DFT results

crystal & symmetry & system & theory & work function [eV] \\
\hline
Sc$_6$SiSe$_5$(010) & C2/m, monoclinic & thickness t = 11.5 Å & HSE06 & 2.9 \\